Ba3Pb(SO4)4 (Pm) | DFT-r2SCAN | effective mass of electrons along the crystallographic b axis 1.1 m0 | conduction-band effective mass along c 17 m0
C13H10O3 (P-1) | r2SCAN+rVV10 | electron effective mass in a direction tilted 14 degrees from the perpendicular to the ab plane 4.7 m0 | electron effective mass along an axis tilted 18 degrees from [1−10] 17 m0 | electron effective mass along an axis tilted 14 degrees from [110] 34 m0
perovskite SrHfS3 (Pnma) | DFT-r2SCAN | effective mass of electrons along the crystallographic b axis 0.35 m0 | electron effective mass along a 0.51 m0 | conduction-band effective mass along c 0.58 m0
Ba2Te3O8 (C2/c) | r2SCAN+rVV10 | effective mass of electrons at an angle of 4° to the crystallographic a axis 1.8 m0 | effective mass of electrons along the crystallographic b axis 2.8 m0 | electron effective mass in a direction tilted 4 degrees from the perpendicular to the ab plane 13 m0